According to GGA-PBEsol, HgZnSn2Sb4 (I-4, tetragonal) has a C33 of 64.01 GPa, a C44 of 26.63 GPa and a polycrystalline Poisson's ratio ν (Hill average) of 0.305.